{"formula": "Ag-Cu compound AgCu₈", "sg": "I4/mmm", "xc": "OFR2", "density of states within about 0.2 eV of the Fermi energy [states/eV per atom]": 0.287}
{"formula": "Pt-Ni compound Pt₃Ni₂", "sg": "P1̄", "case": "in the ferromagnetic phase", "xc": "LDA", "density of states within about 0.2 eV of the Fermi energy [states/eV per atom]": 1.705, "spin polarisation of the electronic states near the Fermi level [%]": -41.37, "highest spin magnetic moment among all atomic sites [μB]": 0.723}